First-principles data

* (101̄1) 2H-elemental silver surface, 6.6 Å slab: EAM (force field) specific surface energy 0.67 J/m² [lab value: Ag (Fm-3m): mean surface energy = 1.14 J/m² (crystal-vapor)]
* SrAl2Te4 (space group I422), (100) surface, 12.3 Å film: PBEsol specific surface energy 0.21 J/m²